Ta (No. 229), Mg substituting for Ta at a ⟨100⟩ edge dislocation, dislocation with b = ⟨100⟩ lying along ⟨011⟩ in the (011) slip plane, defect–image distance 9.3 Å along the line | r2SCAN on PBEsol geometries (remark: this method missed its lab check) | binding energy to the dislocation (positive if they attract) 0.64 eV
SiC (No. 186), B replacing Si at an edge-type threading dislocation with an a-type Burgers vector, 4H crystal, dislocation running along [0001], b = 1/3⟨11-20⟩, plane of glide (1-100), energetically preferred core of those found, line coverage of one defect per 10.1 Å | dielectric-dependent r2SCAN hybrid on r2SCAN geometries (remark: the same calculation in r2SCAN missed its lab check in Si; the core shifts or is rebuilt, so it depends on the defects' spacing; may not be converged with the cell's size; a better reconstructed core would probably bind less) | binding energy to the dislocation (positive if they attract, charge -1) 2.37 eV
Ge (Fd-3m), Ag on Ge's site at the 30° Shockley partial, Burgers vector 1/6⟨112⟩, line along ⟨110⟩, glide plane (111), core structure: glide set, with its core atoms paired along the line, one defect per 16.1 Å of line | HSE06 on r2SCAN geometries (remark: the same calculation in r2SCAN missed its lab check in Si; an electronic state is unsure) | binding energy to the dislocation (positive if they attract, Fermi level 0.11 eV above the valence band) 1.34 eV | binding energy to the dislocation (positive if they attract, Fermi level 0.61 eV above the valence band) 1.36 eV
Si (Fd-3m), W on Si's site at the Frank partial of interstitial type, Burgers vector 1/3⟨111⟩, line along ⟨110⟩, fault plane (111), core structure: 5/7 ring, with every atom fourfold, one defect per 15.4 Å of line | HSE06 on r2SCAN geometries (remark: the same calculation in r2SCAN missed its lab check) | binding energy to the dislocation (positive if they attract, Fermi level 0.19 eV above the valence band) 1.52 eV | binding energy to the dislocation (positive if they attract, Fermi level 0.8 eV above the valence band) 1.57 eV